First-principles data

Crystal & System & Method & Remark & Result \\
\hline
P at the Σ5 (210)[001] symmetric tilt grain boundary in fcc Rh & 1.24 solute atoms per nm² & r²SCAN & this method missed its lab check & strongest-binding-site segregation energy, relative to the most stable site in bulk Rh (negative if bound) -1.89 eV \\
reaction Ir(EtCp)(cod)* → Ir(cyclo[C(CHCH3)CHCHCHCH])(cod)* + H* on Ir(111) precovered with 5.6 NH per nm² & 1.61 nm² cell, cod: 1,5-cyclooctadiene & r²SCAN+rVV10//rev-vdW-DF2 & the same calculation in rev-vdW-DF2 missed its lab check on clean surfaces' barriers; the layer has a lower arrangement that the search missed; the layer rearranges into a lower form than its reference; the search may have missed a lower arrangement of the layer; it binds differently on the clean surface & coverage-induced shift of the transition-state energy from its clean-surface value, both relative to the gas phase 1.23 eV \\
α-Al2O3(0001), hydroxylated, 15.3 bridging OH groups/nm² & reaction O-H* + AlMe3 → O-AlMe2* + CH4 (first ligand exchange), 1.37 nm² cell & ωB97M-V//r²SCAN+rVV10 & r2SCAN+rVV10 missed its lab check on barriers & surface reaction barrier from the adsorbed reactant, E_act 0.96 eV; relative energy of the transition state (zero = separated reactants) -0.75 eV; reverse reaction barrier relative to the adsorbed product state 2.03 eV \\
gaseous MnF2⁻ & quintet, anion of: manganese difluoride & B2GP-PLYP-D3(BJ)//ωB97X-D3(BJ) & spin-contaminated & electronic energy at spin multiplicity 7 referenced to multiplicity 5 0.29 eV \\